We ran PBEsol+D3(BJ) on Ba2 Bi1 O6 Sb1 [R-3, rhombohedral] (-1% equibiaxial strain in (0001)) and found that its energy relative to the unstrained structure is 2.197 meV per atom and its average in-plane stress (tensile positive) is -2.291 GPa.

When Br3 H3 S3 Ti1 Zr2 [Cm, monoclinic] is calculated with HSE06+D3(BJ), the formation energy per atom is -1.40 eV/atom.